Calculated properties

Formula  Space group  System  Functional  Remark  Energy of substitution [eV]
GaSn2Sb  I-42d  In substituting for Ga, 1 in 8  SevenNet-l3i5 (machine-learned potential)  -  0.30
YScAgCu  P4mm  Pd substituting for Cu, 1 in 8  r2SCAN+SOC  doubtful: it includes the strain energy of another functional's geometry  -1.31
Ba2LaNbO6  C2/m  point defect Bi_Nb, sublattice concentration 1/4  PET-OMat-S (machine-learned potential)  -  6.06
ordered Hf1.5Zr0.5N  C2/m  point defect F_N (next to 4 Hf and 2 Zr), sublattice concentration 1/12  r2SCAN+rVV10  -  0.26
Pd2Si  P31m  point defect In_Pd (11-fold site), sublattice concentration 1/18  DFT-r2SCAN  doubtful  1.58
La6GeTe3S2  C2/m  point defect I_Te (site 2 of 2), sublattice concentration 1/9  r2SCAN+SOC  doubtful: it includes the strain energy of another functional's geometry  0.77
Ba2In2O5  Ima2  point defect Ti_In (4-fold site), sublattice concentration 1/8  DFT-r2SCAN  -  -4.36
alpha-FeMoO4  -  point defect Bi_Fe (site 1 of 2), sublattice concentration 1/4  OFR2  doubtful: it includes the strain energy of another functional's geometry  1.80
beta-ZnP2  -  point defect Pb_Zn (site 1 of 2), sublattice concentration 1/16  BLYP  doubtful: it includes the strain energy of another functional's geometry  2.87
MnCo2Ge  Fm-3m  Pd substituting for Ge, 1 in 8  DFT-r2SCAN  doubtful: it includes the strain energy of another functional's geometry  2.27
HfFe4Pt  F-43m  vanadium-for-Hf substitution, sublattice concentration 1/4  rVV10  doubtful: it includes the strain energy of another functional's geometry  1.24
Mg2Cd2Se3Te  C2  point defect Cl_Se (site 2 of 2), sublattice concentration 1/12  DFT-r2SCAN  -  0.81
thortveitite (Sc2Si2O7)  -  point defect Pb_Si, sublattice concentration 1/6  WC  doubtful: it includes the strain energy of another functional's geometry  7.29
BaBiBS4  P-1, #2  Zn dopant on a B site, 1 in 6  r2SCAN+rVV10  -  1.83
CsRbSn2O3  R-3m  point defect N_O, sublattice concentration 1/12  DFT-PBEsol  -  4.48
Zr7C3N4  Cm  B substituting for C (site 2 of 3), 1 in 9  r2SCAN+SOC  doubtful: it includes the strain energy of another functional's geometry  1.12